First-principles data

Within r2SCAN, tantalum metal (Im-3m) ((112)[11-1] shear loading, all other σ_ij = 0) is found to have a length of the most stretched Ta–Ta bond at 24.5% shear strain of 3.540 Å, a length of the most stretched Ta–Ta bond at 28% shear strain of 3.573 Å, a length of the most stretched Ta–Ta bond at 31.5% shear strain of 3.609 Å, a length of the most stretched Ta–Ta bond at 35% shear strain of 3.645 Å, a length of the most stretched Ta–Ta bond at 38.5% shear strain of 3.680 Å and a length of the most stretched Ta–Ta bond at 42% shear strain of 3.715 Å.